crystal & method & remark & result \\
\hline
single Si adatom on α-quartz SiO2(0001) with 9.7 geminal silanols per nm² & transition-state theory on HSE06//r²SCAN+rVV10 with r²SCAN+rVV10's prefactor & the same calculation in r2SCAN+rVV10 missed its lab check on barriers; the adatom is only metastable, as it can react with the surface & rate per path of hopping in the easiest direction (25 °C) 11000 s⁻¹; rate per path of hopping in the easiest direction (100 °C) 830000 s⁻¹; rate per path of hopping in the easiest direction (250 °C) 1.1e+08 s⁻¹; rate per path of hopping in the easiest direction (400 °C) 1.7e+09 s⁻¹ \\
a single Os adatom on Ta(110) & transition-state theory on PBEsol with r²SCAN+rVV10's prefactor & the same calculation in r2SCAN+rVV10 missed its lab check on barriers & rate per path of hopping in the easiest direction (25 °C) 0.0068 s⁻¹; rate per path of hopping in the easiest direction (100 °C) 5.2 s⁻¹; rate per path of hopping in the easiest direction (250 °C) 10000 s⁻¹; rate per path of hopping in the easiest direction (400 °C) 670000 s⁻¹ \\
one W adatom on strained Pt(111) (ε$_{xx}$ = ε$_{yy}$ = +3%) & transition-state theory on r²SCAN+rVV10 with PBEsol's prefactor & not checked against measurements; the adatom is metastable, as it's lower once it enters or rearranges the surface; the slab's magnetism may be an artefact & rate per path of hopping in the easiest direction (25 °C) 200 s⁻¹; rate per path of hopping in the easiest direction (100 °C) 24000 s⁻¹; rate per path of hopping in the easiest direction (250 °C) 5.5e+06 s⁻¹; rate per path of hopping in the easiest direction (400 °C) 1.1e+08 s⁻¹ \\
single N atom adsorbed on the bare Ta-terminated θ-TaN(0001) surface & transition-state theory on rev-vdW-DF2 & the same calculation in r2SCAN+rVV10 missed its lab check on barriers; the prefactor is assumed, and may be tenfold off & rate per path of hopping in the easiest direction (25 °C) 210 s⁻¹; rate per path of hopping in the easiest direction (100 °C) 33000 s⁻¹; rate per path of hopping in the easiest direction (250 °C) 1.2e+07 s⁻¹ \\
lone Ni ad-atom directly on ZrN(100), with no layer in between & transition-state theory on RPBE with r²SCAN+rVV10's prefactor & the same calculation in r2SCAN+rVV10 missed its lab check on barriers; the program warned about an electronic state & rate per path of hopping in the easiest direction (25 °C) 6100 s⁻¹; rate per path of hopping in the easiest direction (100 °C) 310000 s⁻¹; rate per path of hopping in the easiest direction (250 °C) 2.7e+07 s⁻¹; rate per path of hopping in the easiest direction (400 °C) 3.2e+08 s⁻¹ \\
single Cr_ad on Si(111) with all top-layer Si atoms singly F-terminated & transition-state theory on HSE06//r²SCAN+rVV10 with r²SCAN+rVV10's prefactor & the same calculation in r2SCAN+rVV10 missed its lab check on barriers; the program warned about an electronic state; an idealized termination; only a scale, as the barrier is under 3 kT & rate per path of hopping in the easiest direction (250 °C) 3.2e+11 s⁻¹; rate per path of hopping in the easiest direction (400 °C) 5.5e+11 s⁻¹ \\
single Cu adatom on monolayer h-BN under 3% of biaxial tension & transition-state theory on PBEsol with r²SCAN+rVV10's prefactor & the same calculation in r2SCAN+rVV10 missed its lab check on barriers; only a scale, as the barrier is under 3 kT & rate per path of hopping in the easiest direction (250 °C) 9.3e+10 s⁻¹; rate per path of hopping in the easiest direction (400 °C) 1.7e+11 s⁻¹ \\
isolated B adatom on the clean, Ti-terminated TiN(111) surface & transition-state theory on RPBE with rev-vdW-DF2's prefactor & the same calculation in r2SCAN+rVV10 missed its lab check on barriers; the program warned about an electronic state; the slab's magnetism may be an artefact & rate per path of hopping in the easiest direction (25 °C) 1.4 s⁻¹; rate per path of hopping in the easiest direction (100 °C) 550 s⁻¹; rate per path of hopping in the easiest direction (250 °C) 510000 s⁻¹; rate per path of hopping in the easiest direction (400 °C) 2.3e+07 s⁻¹ \\
a single Y adatom on bare AlN(10-10) & transition-state theory on HSE06//r²SCAN+rVV10 with r²SCAN+rVV10's prefactor & the same calculation in r2SCAN+rVV10 missed its lab check on barriers & rate per path of hopping in the easiest direction (25 °C) 26 s⁻¹; rate per path of hopping in the easiest direction (100 °C) 4900 s⁻¹; rate per path of hopping in the easiest direction (250 °C) 2e+06 s⁻¹; rate per path of hopping in the easiest direction (400 °C) 5.5e+07 s⁻¹ \\
a single Au adatom on Mo(100) & transition-state theory on PBEsol & the same calculation in r2SCAN+rVV10 missed its lab check on barriers; a lower route may have been missed & rate per path of hopping in the easiest direction (25 °C) 1600 s⁻¹; rate per path of hopping in the easiest direction (100 °C) 98000 s⁻¹; rate per path of hopping in the easiest direction (250 °C) 1.1e+07 s⁻¹; rate per path of hopping in the easiest direction (400 °C) 1.5e+08 s⁻¹ \\
Mg/Re(0001) (single adatom) & transition-state theory on r²SCAN+rVV10 & this method missed its lab check on barriers & rate per path of hopping in the easiest direction (25 °C) 3.8e+10 s⁻¹; rate per path of hopping in the easiest direction (100 °C) 9.1e+10 s⁻¹ \\
one Ta adatom on strained Ti(0001) (ε$_{xx}$ = ε$_{yy}$ = +3%) & transition-state theory on PBEsol & not checked against measurements; functionals disagree on its spin; the prefactor is assumed, and may be tenfold off; only a scale, as the barrier is under 3 kT & rate per path of hopping in the easiest direction (100 °C) 5.9e+11 s⁻¹; rate per path of hopping in the easiest direction (250 °C) 1.7e+12 s⁻¹; rate per path of hopping in the easiest direction (400 °C) 3.4e+12 s⁻¹ \\
a single Ag adatom on monolayer WS2 under 3% of biaxial tension & transition-state theory on HSE06//r²SCAN+rVV10 with r²SCAN+rVV10's prefactor & the same calculation in r2SCAN+rVV10 missed its lab check on barriers; only a scale, as the barrier is under 3 kT & rate per path of hopping in the easiest direction (25 °C) 1.5e+11 s⁻¹; rate per path of hopping in the easiest direction (100 °C) 2.1e+11 s⁻¹; rate per path of hopping in the easiest direction (250 °C) 3.1e+11 s⁻¹; rate per path of hopping in the easiest direction (400 °C) 3.9e+11 s⁻¹ \\
single Au adatom on single-layer MoS$_2$ with its in-plane lattice constant expanded by 1.5% in both directions & transition-state theory on HSE06//r²SCAN+rVV10 & the same calculation in r2SCAN+rVV10 missed its lab check on barriers; the prefactor is assumed, and may be tenfold off; only a scale, as the barrier is under 3 kT & rate per path of hopping in the easiest direction (25 °C) 3.8e+11 s⁻¹; rate per path of hopping in the easiest direction (100 °C) 8.3e+11 s⁻¹; rate per path of hopping in the easiest direction (250 °C) 2.2e+12 s⁻¹; rate per path of hopping in the easiest direction (400 °C) 4.1e+12 s⁻¹ \\
a single Co adatom on Rh(111) under 1.5% of biaxial compression & transition-state theory on PBEsol & not checked against measurements & rate per path of hopping in the easiest direction (25 °C) 3.7e+09 s⁻¹; rate per path of hopping in the easiest direction (100 °C) 1.4e+10 s⁻¹; rate per path of hopping in the easiest direction (250 °C) 6.4e+10 s⁻¹ \\
one Ag adatom on strained W(110) (ε$_{xx}$ = ε$_{yy}$ = +3%) & transition-state theory on r²SCAN+rVV10 & not checked against measurements & rate per path of hopping in the easiest direction (25 °C) 7.9e+07 s⁻¹; rate per path of hopping in the easiest direction (100 °C) 4.6e+08 s⁻¹; rate per path of hopping in the easiest direction (250 °C) 3.5e+09 s⁻¹; rate per path of hopping in the easiest direction (400 °C) 1.1e+10 s⁻¹ \\
lone Re adatom on an octahedrally coordinated (1T) ZrS$_2$ monolayer & transition-state theory on r²SCAN+rVV10 & this method missed its lab check on barriers; the prefactor is assumed, and may be tenfold off & rate per path of hopping in the easiest direction (25 °C) 0.32 s⁻¹; rate per path of hopping in the easiest direction (100 °C) 190 s⁻¹; rate per path of hopping in the easiest direction (250 °C) 290000 s⁻¹; rate per path of hopping in the easiest direction (400 °C) 1.8e+07 s⁻¹ \\
Ti/Os(0001) (single adatom) & transition-state theory on RPBE with r²SCAN+rVV10's prefactor & the same calculation in r2SCAN+rVV10 missed its lab check on barriers & rate per path of hopping in the easiest direction (25 °C) 740000 s⁻¹; rate per path of hopping in the easiest direction (100 °C) 1.6e+07 s⁻¹; rate per path of hopping in the easiest direction (250 °C) 5.6e+08 s⁻¹; rate per path of hopping in the easiest direction (400 °C) 3.9e+09 s⁻¹ \\
lone Y adatom on an octahedrally coordinated (1T) SnS$_2$ monolayer & transition-state theory on rev-vdW-DF2 & the same calculation in r2SCAN+rVV10 missed its lab check on barriers; the prefactor is assumed, and may be tenfold off & rate per path of hopping in the easiest direction (25 °C) 2.2e-06 s⁻¹; rate per path of hopping in the easiest direction (100 °C) 0.014 s⁻¹; rate per path of hopping in the easiest direction (250 °C) 340 s⁻¹; rate per path of hopping in the easiest direction (400 °C) 95000 s⁻¹ \\
Sn monomer on monolayer WSe$_2$ & transition-state theory on rev-vdW-DF2 with r²SCAN+rVV10's prefactor & the same calculation in r2SCAN+rVV10 missed its lab check on barriers & rate per path of hopping in the easiest direction (25 °C) 1.4e+07 s⁻¹; rate per path of hopping in the easiest direction (100 °C) 1.1e+08 s⁻¹; rate per path of hopping in the easiest direction (250 °C) 1.1e+09 s⁻¹; rate per path of hopping in the easiest direction (400 °C) 4.1e+09 s⁻¹ \\
a single Ti adatom on diamond(111), with one H on each top C atom & transition-state theory on r²SCAN+rVV10 & this method missed its lab check on barriers; a barrier under about 0.01 eV isn't resolved; the prefactor is assumed, and may be tenfold off; only a scale, as the barrier is under 3 kT & rate per path of hopping in the easiest direction (25 °C) 5.5e+12 s⁻¹; rate per path of hopping in the easiest direction (100 °C) 7.1e+12 s⁻¹; rate per path of hopping in the easiest direction (250 °C) 1e+13 s⁻¹; rate per path of hopping in the easiest direction (400 °C) 1.3e+13 s⁻¹ \\
Os/Pd(111) (single adatom) & transition-state theory on PBEsol & the same calculation in r2SCAN+rVV10 missed its lab check on barriers; functionals disagree on its spin & rate per path of hopping in the easiest direction (25 °C) 6.6e+10 s⁻¹ \\
H monomer on monolayer MoSe$_2$ & transition-state theory on PBEsol with r²SCAN+rVV10's prefactor & the same calculation in r2SCAN+rVV10 missed its lab check on barriers & rate per path of hopping in the easiest direction (25 °C) 0.00022 s⁻¹; rate per path of hopping in the easiest direction (100 °C) 0.55 s⁻¹; rate per path of hopping in the easiest direction (250 °C) 4300 s⁻¹; rate per path of hopping in the easiest direction (400 °C) 640000 s⁻¹ \\
Pd/Ru(10$\bar{1}$0) (single adatom) & transition-state theory on RPBE with PBEsol's prefactor & the same calculation in r2SCAN+rVV10 missed its lab check on barriers; the program warned about an electronic state; the slab's magnetism may be an artefact & rate per path of hopping in the easiest direction (25 °C) 5.1e+07 s⁻¹; rate per path of hopping in the easiest direction (100 °C) 5.2e+08 s⁻¹; rate per path of hopping in the easiest direction (250 °C) 7.4e+09 s⁻¹; rate per path of hopping in the easiest direction (400 °C) 3.2e+10 s⁻¹ \\